Simulation summary

zinc-blende ZnTe(110)/tetragonal InGaSb2(100) [zincblende (110)] interface, coincidence cell 2 by r2SCAN+rVV10 -> reversible work per unit area to separate the interface into two free surfaces 0.98 J/m^2, shortest interatomic distance across the interface 2.62 angstrom, interface dipole energy 0.12 eV
orthorhombic W2C(010)/perovskite Ti3AlC(110) interface by r2SCAN+rVV10 -> work per unit area to separate the interface into two free surfaces 5.32 J/m^2, shortest interatomic distance across the interface 2.01 angstrom, contact potential difference 1.46 eV
hexagonal CrSb(10-10)/hexagonal Zr5Ge3(10-10) interface by r2SCAN+rVV10 -> work per unit area to separate the interface into two free surfaces 2.79 J/m^2, shortest interatomic distance across the interface 2.78 angstrom, contact potential difference 1.49 eV
P4mm BaTiO3(100) on Fm-3m GeTe(110) by r2SCAN+rVV10 with HSE06 band edges -> valence band offset Ev(film) − Ev(substrate) -3.37 eV, conduction band offset Ec(film) − Ec(substrate) -0.37 eV
bcc Ta(100)/orthorhombic LaYO3(100) interface by r2SCAN+rVV10 -> shortest interatomic distance across the interface 1.99 angstrom, interface dipole potential 1.80 eV
Im-3m W(110) on P63mc Al4SiC4(10-10) by r2SCAN+rVV10 -> shortest interatomic distance across the interface 2.14 angstrom, interface dipole potential 1.13 eV
orthorhombic InBr(010)/tetragonal AlInAs2(100) [zincblende (110)] stack by r2SCAN+rVV10 with HSE06 band edges -> valence band offset Ev(film) − Ev(substrate) 0.24 eV, conduction band offset Ec(film) − Ec(substrate) 0.15 eV
tetragonal ZnSnP2(110)/tetragonal CuInSe2(110) stack by r2SCAN+rVV10 with dielectric-dependent hybrid r2SCAN band edges (remark: not checked against measurements) -> valence band offset Ev(film) − Ev(substrate) -0.10 eV, conduction band offset Ec(film) − Ec(substrate) 0.90 eV
monoclinic LuTaO4(010)/tetragonal BaWO4(101) interface by r2SCAN+rVV10 -> work per unit area to separate the interface into two free surfaces 0.60 J/m^2, shortest interatomic distance across the interface 2.24 angstrom, interface dipole potential 2.02 eV
Hg0.375Zn0.625Te/MgS0.25Te0.75 on CdSe0.75Te0.25(001) by HSE06 + SOC -> conduction band offset Ec(second layer) − Ec(first layer) 0.840 eV, valence band offset Ev(first layer) − Ev(second layer) 0.985 eV, calculated bandgap of the first layer 0.973 eV, calculated bandgap of the second layer 2.798 eV
NiSi2(110)/1L PtSe2 by r2SCAN+rVV10 -> unrelaxed work of adhesion 0.507 J/m^2, interlayer distance 2.867 angstrom, contact work function 4.796 eV, shift of the vacuum level caused by the 2D overlayer 0.090 eV
Re2P on ZnO(0001) by r²SCAN -> interfacial energy σ 1.83 J/m^2
V2C/AlAs(110) stack by r2SCAN with HSE06 band edges (remark: this method failed its lab check) -> electron injection barrier 0.67 eV, hole injection barrier 1.33 eV
Sc3RuC4 on ZnSe(110) by r2SCAN with HSE06 band edges (remark: this method failed its lab check) -> electron injection barrier 0.11 eV, hole injection barrier 2.18 eV
N in place of Ge or Si at the interface of Si on Si0.75Ge0.25(001), 1.66×10¹⁴ per cm² by HSE06 (remark: another sort of site lies lower; the alloy is an ordered stand-in; a nearly equal site gives another shift) -> energy of segregation to the interface from within Si0.75Ge0.25 -0.02 eV, segregation energy from bulk Si -0.12 eV, partition energy ΔE (in Si − in Si0.75Ge0.25) 0.11 eV, band offset shift (Si − Si0.75Ge0.25) -0.05 eV
TaSi2/GaSb(110) stack by r2SCAN with HSE06 band edges (remark: this method failed a lab check: a barrier's change between two contacts on one III–V crystal; this method failed a lab check: a barrier's change between two nitrides or other such compounds on Si or Ge) -> electron injection barrier 0.23 eV, hole injection barrier 0.30 eV